{"formula": "Mo3B2", "sg": "P4/mbm", "case": "point defect Y_{Mo} (6-fold site), site fraction 1/18", "xc": "r2SCAN", "lattice constant a [Å]": 6.041, "unit cell dimension c [Å]": 3.190, "mean dopant–neighbour distance over the 6 closest atoms [Å]": 2.498, "relative change in volume per atom [%]": 2.425}
{"formula": "YFeC", "sg": "P4_2/mmc", "case": "point defect Co_{Fe}, site fraction 1/8", "xc": "r2SCAN", "remark": "doubtful", "lattice constant a [Å]": 3.672, "unit cell dimension c [Å]": 6.975, "mean dopant–neighbour distance over the 2 closest atoms [Å]": 1.808, "relative change in volume per atom [%]": -0.298}